At the r²SCAN level, CaAl2Si2O7(OH)2·H2O [Cmcm] (remark: has imaginary modes) shows a most imaginary phonon frequency of -59 cm-1, a highest phonon frequency of 3738 cm-1 and a highest longitudinal phonon frequency at gamma of 3738 cm-1. At the r²SCAN+U level, YFeIrO₆ [P3̄1c, No. 163] (remark: has imaginary modes) shows a most imaginary phonon frequency of -24 cm-1. According to r²SCAN, barium dititanate (BaTi₂O₅) [C2/m, No. 12] (remark: has imaginary modes) has a most imaginary phonon frequency of -239 cm-1, a highest phonon frequency of 894 cm-1 and a highest longitudinal phonon frequency at gamma of 889 cm-1. According to r²SCAN+U, MnInF₅ [C2/c, No. 15] (remark: has imaginary modes) has a most imaginary phonon frequency of -52 cm-1, a highest phonon frequency of 629 cm-1 and a highest longitudinal phonon frequency at gamma of 629 cm-1. According to r²SCAN+U, FeGa₂VO₆ [C2/c, No. 15] (remark: has imaginary modes) has a most imaginary phonon frequency of -159 cm-1, a highest phonon frequency of 810 cm-1 and a highest longitudinal phonon frequency at gamma of 810 cm-1. At the r²SCAN+rVV10 level, potassium hexabromostannate (K₂SnBr₆) [P4/mnc, No. 128] (remark: has imaginary modes) shows a most imaginary phonon frequency of -19 cm-1, a highest phonon frequency of 236 cm-1 and a highest longitudinal phonon frequency at gamma of 236 cm-1. At the r²SCAN level, Cu₂ZrS₃ [C2/m, No. 12] (remark: has imaginary modes) shows a most imaginary phonon frequency of -37 cm-1, a highest phonon frequency of 376 cm-1 and a highest longitudinal phonon frequency at gamma of 369 cm-1. According to r²SCAN+rVV10, Ba₂InSbSe₅ [Cmc2₁, No. 36] (remark: has imaginary modes) has a most imaginary phonon frequency of -39 cm-1 and a highest phonon frequency of 237 cm-1. At the r²SCAN level, Ca₃Cu₂O₄F₂ [I4/mmm, No. 139] (remark: has imaginary modes) shows a most imaginary phonon frequency of -135 cm-1, a highest phonon frequency of 699 cm-1 and a highest longitudinal phonon frequency at gamma of 699 cm-1. According to r²SCAN, calcium pyroniobate (Ca₂Nb₂O₇) [Cmc2₁, No. 36] (remark: has imaginary modes) has a most imaginary phonon frequency of -104 cm-1, a highest phonon frequency of 900 cm-1 and a highest longitudinal phonon frequency at gamma of 900 cm-1. At the r²SCAN+U level, La3MoO7 [Cmcm] (remark: has imaginary modes) shows a most imaginary phonon frequency of -283 cm-1 and a highest phonon frequency of 731 cm-1. According to r²SCAN, Sr4Al6O12(SO4) [I-43m] (remark: has imaginary modes) has a most imaginary phonon frequency of -62 cm-1, a highest phonon frequency of 1155 cm-1 and a highest longitudinal phonon frequency at gamma of 1155 cm-1. According to r²SCAN, BaCu₂Ge₃O₉·H₂O [Cmcm, No. 63] (remark: has imaginary modes) has a most imaginary phonon frequency of -42 cm-1, a highest phonon frequency of 3419 cm-1 and a highest longitudinal phonon frequency at gamma of 3419 cm-1. According to r²SCAN, Ba₃Ru₂IrO₉ [R3̄m, No. 166] (remark: has imaginary modes) has a most imaginary phonon frequency of -30 cm-1. At the r²SCAN level, ScSnF₅ [Immm, No. 71] (remark: has imaginary modes) shows a most imaginary phonon frequency of -151 cm-1, a highest phonon frequency of 621 cm-1 and a highest longitudinal phonon frequency at gamma of 621 cm-1. According to r²SCAN, Zn₂OF₂ [Ibam, No. 72] (remark: has imaginary modes) has a most imaginary phonon frequency of -43 cm-1 and a highest phonon frequency of 695 cm-1. According to r²SCAN+rVV10, BaLaAuTeS2 [Cmcm] (remark: has imaginary modes) has a most imaginary phonon frequency of -23 cm-1, a highest phonon frequency of 255 cm-1 and a highest longitudinal phonon frequency at gamma of 255 cm-1. According to r²SCAN, LuBiO₄ [P2/c, No. 13] (remark: has imaginary modes) has a most imaginary phonon frequency of -18 cm-1 and a highest phonon frequency of 658 cm-1. At the r²SCAN level, yavapaiite-type BaHf(PO₄)₂ (remark: has imaginary modes) shows a most imaginary phonon frequency of -34 cm-1 and a highest phonon frequency of 1197 cm-1. At the r²SCAN level, KCuThS3 [Cmcm] (remark: has imaginary modes) shows a most imaginary phonon frequency of -10 cm-1 and a highest phonon frequency of 334 cm-1. According to r²SCAN+rVV10, InAlTe₂ [I4̄2d, No. 122] (remark: has imaginary modes) has a most imaginary phonon frequency of -29 cm-1, a highest phonon frequency of 347 cm-1 and a highest longitudinal phonon frequency at gamma of 346 cm-1. According to r²SCAN+rVV10, AgCrO₃F [C2/m, No. 12] (remark: has imaginary modes) has a most imaginary phonon frequency of -48 cm-1, a highest phonon frequency of 1016 cm-1 and a highest longitudinal phonon frequency at gamma of 1013 cm-1. At the r²SCAN level, PbTi(PO₄)₂ [C2/c, No. 15] (remark: has imaginary modes) shows a most imaginary phonon frequency of -13 cm-1, a highest phonon frequency of 1179 cm-1 and a highest longitudinal phonon frequency at gamma of 1165 cm-1. At the r²SCAN+rVV10 level, BaAg₂Te₂ [Pnma, No. 62] (remark: has imaginary modes) shows a most imaginary phonon frequency of -7 cm-1 and a highest phonon frequency of 149 cm-1. According to r²SCAN+rVV10, potassium calcium chloride (KCaCl₃) [Pm3̄m, No. 221] (remark: has imaginary modes) has a most imaginary phonon frequency of -69 cm-1, a highest phonon frequency of 353 cm-1 and a highest longitudinal phonon frequency at gamma of 353 cm-1. According to r²SCAN, Mn₅FeGe₃ [P6₃/mcm, No. 193] (remark: has imaginary modes) has a most imaginary phonon frequency of -40 cm-1 and a highest phonon frequency of 298 cm-1. At the r²SCAN+U level, heterogenite (cobalt oxyhydroxide) [R3̄m, No. 166] (remark: has imaginary modes) shows a most imaginary phonon frequency of -859 cm-1, a highest phonon frequency of 1856 cm-1 and a highest longitudinal phonon frequency at gamma of 1856 cm-1. According to r²SCAN+rVV10, Sr₂Ca₂Bi₂S [I4/mmm, No. 139] (remark: has imaginary modes) has a most imaginary phonon frequency of -29 cm-1, a highest phonon frequency of 415 cm-1 and a highest longitudinal phonon frequency at gamma of 415 cm-1. At the r²SCAN level, Si₂(CN₂)N₂ [Aea2, No. 41] (remark: has imaginary modes) shows a most imaginary phonon frequency of -43 cm-1, a highest phonon frequency of 2479 cm-1 and a highest longitudinal phonon frequency at gamma of 2478 cm-1. At the r²SCAN+rVV10 level, TlSe-type InGaTe₂ (remark: has imaginary modes) shows a most imaginary phonon frequency of -43 cm-1. At the r²SCAN+rVV10 level, FeOTe [Pmma, No. 51] (remark: has imaginary modes) shows a most imaginary phonon frequency of -132 cm-1 and a highest phonon frequency of 550 cm-1. According to r²SCAN, BaBeSiO4 [Cm] (remark: has imaginary modes) has a most imaginary phonon frequency of -28 cm-1, a highest phonon frequency of 1064 cm-1 and a highest longitudinal phonon frequency at gamma of 1064 cm-1.